First-principles data

With r2SCAN, we obtain for the (301) surface plane of ErIrOs in Imma, #74 a work function of 3.68 eV.

Calculations on P4$_2$/mnm GeO$_2$(100) on top of F$\bar{4}$3m SiC(100), fit 2 with r²SCAN+rVV10 with HSE06 band edges yield an E$_v$(GeO$_2$) - E$_v$(SiC) of -2.60 eV and an E$_c$(GeO$_2$) - E$_c$(SiC) of -1.08 eV.

Calculations on the In$_{0.3125}$Ga$_{0.6875}$As$_{0.125}$Sb$_{0.875}$/In$_{0.125}$Al$_{0.875}$As$_{0.375}$Sb$_{0.625}$ interface (substrate: GaSb(001)) with HSE06 + spin-orbit coupling yield an E$_c$(In$_{0.125}$Al$_{0.875}$As$_{0.375}$Sb$_{0.625}$) - E$_c$(In$_{0.3125}$Ga$_{0.6875}$As$_{0.125}$Sb$_{0.875}$) of 0.539 eV, an E$_v$(In$_{0.3125}$Ga$_{0.6875}$As$_{0.125}$Sb$_{0.875}$) - E$_v$(In$_{0.125}$Al$_{0.875}$As$_{0.375}$Sb$_{0.625}$) of 0.522 eV, a calculated band gap of In$_{0.3125}$Ga$_{0.6875}$As$_{0.125}$Sb$_{0.875}$ of 0.333 eV and a calculated band gap of In$_{0.125}$Al$_{0.875}$As$_{0.375}$Sb$_{0.625}$ of 1.39 eV.

Calculations on Fm-3m Ni(111) on P63mc AlN(0001)A with r²SCAN+rVV10 yield a shortest nearest-neighbor distance across the interface of 1.75 angstrom and an interfacial dipole of -0.365 eV.

Calculations on Pnma YScO$_3$(001) with a Fm$\bar{3}$m Au(110) overlayer with r²SCAN+rVV10 (remark: this method failed a lab check: work of separation) yield a work of separation of 1.17 J/m².

With r2SCAN, we obtain for ReTa$_3$Zr$_2$ in P6$_3$/mmc, #194 a formation enthalpy of -0.21 eV atom⁻¹.

With r²SCAN+rVV10, we obtain for P3$_1$21 Te(10$\bar{1}$0) with a R$\bar{3}$m Sb(0001) overlayer a shortest nearest-neighbor distance across the interface of 3.30 angstrom and an interfacial dipole of -0.0752 eV.

With r2SCAN, we obtain for InSi$_4$Zr$_4$ in Immm, #71 a calculated density of 5.97 g cm⁻³, an E$_{compound}$ − E$_{competing}$ phases of 155 meV atom⁻¹, a cohesive energy of 5.59 eV atom⁻¹ and a Fermi-level density of states of 0.63 per eV per atom.